Simulation summary

Formula, Space group, Functional, Result
AgGeSbO5, C2/c, DFT (r2SCAN), Vzz(Ag) 10.6 ×10²¹ V/m²; silver electric field gradient (EFG) asymmetry parameter 0.21; Vzz(Ge) -2.13 ×10²¹ V/m²; germanium electric field gradient (EFG) asymmetry parameter 0.39; absolute value of eQV_zz/h at the germanium nucleus 10.1 MHz; highest zero-field quadrupole resonance frequency of the Ge nuclei 1.66 MHz
Ag2Zr(BO3)2, C2/m, DFT (r2SCAN), Vzz(Ag) 4.50 ×10²¹ V/m²; silver electric field gradient (EFG) asymmetry parameter 0.41; Vzz(Zr) -3.20 ×10²¹ V/m²; zirconium electric field gradient (EFG) asymmetry parameter 0.01; absolute value of eQV_zz/h at the zirconium nucleus 13.6 MHz; highest zero-field quadrupole resonance frequency of the Zr nuclei 4.09 MHz
Ba2CaMg9, #166, DFT (r2SCAN), Vzz(Ba) -3.51 ×10²¹ V/m²; barium electric field gradient (EFG) asymmetry parameter 0.00; absolute value of eQV_zz/h at the barium nucleus 20.0 MHz; highest zero-field quadrupole resonance frequency of the Ba nuclei 10.0 MHz; Vzz(Ca) 0.70 ×10²¹ V/m²; calcium electric field gradient (EFG) asymmetry parameter 0.00
ScMnGe, #62, DFT (r2SCAN), Vzz(Sc) 0.74 ×10²¹ V/m²; scandium electric field gradient (EFG) asymmetry parameter 0.24; absolute value of eQV_zz/h at the scandium nucleus 3.93 MHz; highest zero-field quadrupole resonance frequency of the Sc nuclei 0.837 MHz; Vzz(Mn) 1.31 ×10²¹ V/m²; manganese electric field gradient (EFG) asymmetry parameter 0.86
RbNH2SO3, #61, DFT (r2SCAN), Vzz(Rb) -1.89 ×10²¹ V/m²; rubidium electric field gradient (EFG) asymmetry parameter 0.18; absolute value of eQV_zz/h at the rubidium nucleus 6.11 MHz; highest zero-field quadrupole resonance frequency of the Rb nuclei 3.07 MHz; Vzz(N) -8.59 ×10²¹ V/m²; nitrogen electric field gradient (EFG) asymmetry parameter 0.40
PuReB2, #62, DFT (r2SCAN), Vzz(Re) 23.6 ×10²¹ V/m²; rhenium electric field gradient (EFG) asymmetry parameter 0.11; absolute value of eQV_zz/h at the rhenium nucleus 1107 MHz; highest zero-field quadrupole resonance frequency of the Re nuclei 331 MHz; Vzz(B) 0.40 ×10²¹ V/m²; boron electric field gradient (EFG) asymmetry parameter 0.70
Li2MgHg4Cd, #166, DFT (r2SCAN), Vzz(Li) 0.00 ×10²¹ V/m²; Vzz(Mg) -0.30 ×10²¹ V/m²; magnesium electric field gradient (EFG) asymmetry parameter 0.00; absolute value of eQV_zz/h at the magnesium nucleus 1.44 MHz; highest zero-field quadrupole resonance frequency of the Mg nuclei 0.433 MHz; Vzz(Cd) 1.41 ×10²¹ V/m²
LuAuGe, #186, DFT (r2SCAN), Vzz(Lu) 0.45 ×10²¹ V/m²; lutetium electric field gradient (EFG) asymmetry parameter 0.00; absolute value of eQV_zz/h at the lutetium nucleus 38.0 MHz; highest zero-field quadrupole resonance frequency of the Lu nuclei 8.14 MHz; Vzz(Ge) 4.87 ×10²¹ V/m²; germanium electric field gradient (EFG) asymmetry parameter 0.00
CuGaO2, I-42d, DFT (r2SCAN), Vzz(Cu) 1.52 ×10²¹ V/m²; copper electric field gradient (EFG) asymmetry parameter 0.00; absolute value of eQV_zz/h at the copper nucleus 8.07 MHz; highest zero-field quadrupole resonance frequency of the Cu nuclei 4.03 MHz; Vzz(Ga) -1.33 ×10²¹ V/m²; gallium electric field gradient (EFG) asymmetry parameter 0.00
CsRbMoSeS2, #12, r2SCAN+rVV10, Vzz(Cs) 3.29 ×10²¹ V/m²; cesium electric field gradient (EFG) asymmetry parameter 0.08; absolute value of eQV_zz/h at the cesium nucleus 0.273 MHz; highest zero-field quadrupole resonance frequency of the Cs nuclei 0.058 MHz; Vzz(Rb) 2.40 ×10²¹ V/m²; rubidium electric field gradient (EFG) asymmetry parameter 0.13
YNi2Ge2, #139, DFT (r2SCAN), Vzz(Ge) 7.72 ×10²¹ V/m²; germanium electric field gradient (EFG) asymmetry parameter 0.00; absolute value of eQV_zz/h at the germanium nucleus 36.6 MHz; highest zero-field quadrupole resonance frequency of the Ge nuclei 6.10 MHz
Au2Ga2Sn, #194, DFT (r2SCAN), Vzz(Ga) -1.66 ×10²¹ V/m²; gallium electric field gradient (EFG) asymmetry parameter 0.00; absolute value of eQV_zz/h at the gallium nucleus 6.86 MHz; highest zero-field quadrupole resonance frequency of the Ga nuclei 3.43 MHz; Vzz(Sn) 10.1 ×10²¹ V/m²; tin electric field gradient (EFG) asymmetry parameter 0.00
MgAg2Al, P4/mmm, DFT (r2SCAN), Vzz(Mg) -0.50 ×10²¹ V/m²; magnesium electric field gradient (EFG) asymmetry parameter 0.00; absolute value of eQV_zz/h at the magnesium nucleus 2.41 MHz; highest zero-field quadrupole resonance frequency of the Mg nuclei 0.723 MHz; Vzz(Ag) -2.04 ×10²¹ V/m²; silver electric field gradient (EFG) asymmetry parameter 0.44
Ca2Ir2Sn, #15, DFT (r2SCAN), Vzz(Ca) 3.67 ×10²¹ V/m²; calcium electric field gradient (EFG) asymmetry parameter 0.70; absolute value of eQV_zz/h at the calcium nucleus 3.62 MHz; highest zero-field quadrupole resonance frequency of the Ca nuclei 0.735 MHz; Vzz(Sn) -19.3 ×10²¹ V/m²; tin electric field gradient (EFG) asymmetry parameter 0.24
YGa2Sb, #123, DFT (r2SCAN), Vzz(Y) -2.21 ×10²¹ V/m²; yttrium electric field gradient (EFG) asymmetry parameter 0.00; Vzz(Ga) -7.01 ×10²¹ V/m²; gallium electric field gradient (EFG) asymmetry parameter 0.94; absolute value of eQV_zz/h at the gallium nucleus 29.0 MHz; highest zero-field quadrupole resonance frequency of the Ga nuclei 16.5 MHz
MgZr2, #63, DFT (r2SCAN), Vzz(Mg) 0.61 ×10²¹ V/m²; magnesium electric field gradient (EFG) asymmetry parameter 0.97; absolute value of eQV_zz/h at the magnesium nucleus 2.94 MHz; highest zero-field quadrupole resonance frequency of the Mg nuclei 0.783 MHz